DFT results

Within r²SCAN, an extra Y atom in porous organosilicate glass (SiCOH) with two methyl groups to three Si (charge 0, mean over cells' lowest sites) (remark: not checked against measurements; the glass is a bond-switching model) is found to have a solution energy (against bulk Y) of 0.64 eV and a solution energy (against a free Y atom) of -3.47 eV.

amorphous SrTiO₃ with one added Ir atom (q = +1, EF = Eg/2 above the VBM, average of the lowest-energy sites of all cells) was studied in DD-PBE0 on r2SCAN geometries (remark: not checked against measurements; a learned potential made the glass), where its solution energy (against a free Ir atom) equals -4.56 eV.

I trapped at a vacancy of Ti in TiAlN2 (I41/amd) (I next to 6 N and 3 Ti, one Al atom moved from its own site to a site of Ti, including the vacancy's formation, I taken from HI with release of H2, removed Ti referred to the pure element) was studied in PBEsol on rescaled r2SCAN geometries (remark: not checked against measurements), where its solution energy (without zero-point energy) equals 11.81 eV and its solution energy (with zero-point energy from r2SCAN) equals 11.84 eV.

an extra Ti atom in amorphous SiO2 (charge +1, Fermi level at mid-gap, mean over cells' lowest sites) was studied in r²SCAN (remark: not checked against measurements; a learned potential made the glass), where its solution energy (against bulk Ti) equals 0.64 eV and its solution energy (against a free Ti atom) equals -4.00 eV.

K incorporated on the Zr sublattice (K_Zr) in ZrN (Fm3̄m) was studied in optB86b-vdW on r2SCAN geometries (remark: not checked against measurements), where its solution energy (against bulk K and bulk Zr) equals 4.42 eV.

Within DD-PBE0 on r2SCAN geometries, amorphous CaMgSi₂O₆ with one added Ir atom (q = +3, EF = Eg/2 above the VBM, average of the lowest-energy sites of all cells) (remark: not checked against measurements; a learned potential made the glass) is found to have a solution energy (against a free Ir atom) of -2.91 eV.

Within PBE0-D3(BJ) on r2SCAN+rVV10 geometries, one He atom in In₂O₃ in non-crystalline form (min.-energy site, 1 cell, d(center–nearest atom) = 2.6 Å in pristine glass, min. contact d(He···O) = 2.62 Å) (remark: not checked against measurements; a learned potential made the glass) is found to have a solution energy (from the free gas, negative if bound) of 0.07 eV.

Os incorporated on the Ta sublattice (Os_Ta) in Ta₄N₅ (I4/m) (chemical-potential range limited by precipitation of the pure elements or by vacancies forming spontaneously, without other compounds as competing phases) was studied in optB86b-vdW on r2SCAN geometries (remark: not checked against measurements), where its solution energy (Ta-rich, Os from bulk Os) equals 4.68 eV and its solution energy (N-rich, Os from bulk Os) equals 2.12 eV.

an extra Co atom in densified amorphous SiO2 (charge +1, Fermi level at mid-gap, mean over cells' lowest sites) was studied in r²SCAN (remark: not checked against measurements; the glass is a bond-switching model), where its solution energy (against bulk Co) equals 2.37 eV and its solution energy (against a free Co atom) equals -2.26 eV.

Within optB86b-vdW on r2SCAN geometries, Zr incorporated on the Al sublattice (Zr_Al) in NbAl₃ (I4/mmm) (lowest of the nonequivalent sites, elemental-reference or zero-vacancy-energy bounds for the rich limits, equilibrium with other compounds disregarded) (remark: not checked against measurements) is found to have a solution energy (Nb-rich, Zr from bulk Zr) of 0.30 eV and a solution energy (Al-rich, Zr from bulk Zr) of 0.86 eV.

Within PBEsol on r2SCAN geometries, Cr at an interstitial site (Crᵢ) in Nb₂N (P3̄1m) (remark: not checked against measurements; it pushes an atom of N off its site) is found to have a solution energy (against bulk Cr) of 5.35 eV.

Within PBEsol on r2SCAN geometries, substitutional Rh (Rh_W) in W (Pm3̄n) (most favorable crystallographically distinct site) (remark: not checked against measurements) is found to have a solution energy (against bulk Rh) of -0.15 eV.

Be on Si's site in Pd2Si (P-62m) (the lowest of the inequivalent sites) was studied in r²SCAN (remark: not checked against measurements), where its solution energy (against bulk Be and bulk Si) equals 0.73 eV.

Within r2SCAN+rVV10 on rescaled r2SCAN geometries, the bound N–vacancy pair, with the vacancy on the Al site, in Ni₂Al₃ (P3̄m1) (Al vacancy plus N, lowest of the inequivalent sites, 4 Al in the first shell, one Ni atom hopped from its own site onto an Al site, vacancy formation energy included, N relative to N₂ gas, removed Al relative to pure Al) (remark: not checked against measurements) is found to have a solution energy (without zero-point energy) of 2.89 eV and a solution energy (with zero-point energy from r2SCAN) of 2.91 eV.

Within r2SCAN+rVV10 on rescaled r2SCAN geometries, N trapped at a vacancy of Mo in MoP (P-6m2) (N next to 3 P and 1 Mo, including the vacancy's formation, N taken from N2 gas, removed Mo referred to the pure element) (remark: not checked against measurements) is found to have a solution energy (without zero-point energy) of 3.87 eV and a solution energy (with zero-point energy from r2SCAN) of 3.89 eV.

Pd incorporated on the Ta sublattice (Pd_Ta) in TaB₂ (P6/mmm) was studied in r²SCAN (remark: not checked against measurements; the ideal crystal is unstable in this method), where its solution energy (against bulk Pd and bulk Ta) equals 2.36 eV.

Cr at an interstitial site (Crᵢ) in Ti (P6₃/mmc) was studied in optB86b-vdW on r2SCAN geometries (remark: not checked against measurements), where its solution energy (against bulk Cr) equals 1.89 eV.

The bound F–vacancy pair, with the vacancy on the Zr site, in ZrSi₂ (Cmcm) (F coordinated by 1 Si, host Si off-site, including the vacancy formation energy, μ_F from F₂(g), μ_Zr of elemental Zr) was studied in r²SCAN (remark: not checked against measurements), where its solution energy (without zero-point energy) equals 1.49 eV and its solution energy (with zero-point energy) equals 1.52 eV.

P at an interstitial site (Pᵢ) in RhAl (Pm3̄m) (ground-state configuration, P adjacent to 2 Al and 4 Rh, for PH₃ reacting to give dissolved P and free H₂) was studied in RPBE on rescaled r2SCAN geometries (remark: not checked against measurements; the small cell strains the interstitial, raising its energy), where its solution energy (without zero-point energy) equals 5.25 eV and its solution energy (with zero-point energy from r2SCAN) equals 5.10 eV.

Vanadium incorporated on the Ta sublattice in TiTaN₂ (I4₁/amd) (alloy with an ordered atomic arrangement) was studied in r²SCAN (remark: not checked against measurements), where its solution energy (against bulk V and bulk Ta) equals -0.65 eV.

Within r2SCAN+rVV10 on r2SCAN geometries, a single Ni impurity in hydrogenated a-SiC with 42% H (charge state 0, averaged over the lowest-energy site in each cell) (remark: not checked against measurements; the glass is a bond-switching model) is found to have a solution energy (against bulk Ni) of 0.87 eV and a solution energy (against a free Ni atom) of -3.98 eV.

Within optB86b-vdW on r2SCAN geometries, Y incorporated on the Mo sublattice (Y_Mo) in MoC (P6̄m2) (chemical-potential range limited by precipitation of the pure elements or by vacancies forming spontaneously, without other compounds as competing phases) (remark: not checked against measurements) is found to have a solution energy (Mo-rich, Y from bulk Y) of 3.25 eV and a solution energy (C-rich, Y from bulk Y) of 2.80 eV.

Pd on Ti's site in Ti2AlN (P63/mmc) was studied in optB86b-vdW on r2SCAN geometries (remark: not checked against measurements), where its solution energy (against bulk Pd and bulk Ti) equals 2.10 eV.

The bound S–vacancy pair, with the vacancy on the Al site, in ScAl (Pm3̄m) (S coordinated by 1 Al and 4 Sc, vacancy formation energy included, S referenced to S₂ gas and removed Al to elemental Al) was studied in r²SCAN (remark: not checked against measurements), where its solution energy (without zero-point energy) equals -1.08 eV and its solution energy (with zero-point energy) equals -1.05 eV.